Calculated properties

crystal & symmetry & system & theory & remark & result \\
\hline
CsPdCl3 & C2/m & on the lattice of CsPdBr3 & v2-sregTM & - & computed band gap 1.7 eV \\
strontium indium hydride SrIn$_2$H$_2$ & P-3m1 & - & DFT-PBEsol & - & Poisson's ratio (Hill average) 0.207; longitudinal speed of sound in a polycrystal 3.725 km/s; transverse speed of sound in a polycrystal 2.263 km/s; elastic Debye temperature 280.3 K \\
V-Co compound V$_2$Co & Fmmm & - & DFT-r2SCAN & - & volume 12 Å³ per atom \\
hcp Cd & - & ε_[11-20] = -2.25%, uniaxial & DFT-r2SCAN & - & density of states within about 0.2 eV of the Fermi level 0.216 states/eV per atom; Drude plasma energy (mean over directions) 7.921 eV; resistivity times mean free path, ρλ (mean over directions) 12.16 10⁻¹⁶ Ω m² \\
MgCuAl & I4mm & - & DFT-r2SCAN & - & formation energy -0.1 eV per atom \\
H1 La1 O1 & R-3m & lattice parameters set to AcOH values & DFT-HSE06 & - & computed band gap 4.1 eV \\
Li2AuAs & P63/mmc & - & DFT-PBEsol & - & bulk modulus 58 GPa \\
titanium molybdenum zirconium nitride Ti$_2$MoZr$_6$N$_3$ & C2/m & ε_[010] = -1%, uniaxial & DFT-r2SCAN & without LO-TO splitting & highest zone-center phonon 680 cm⁻¹ \\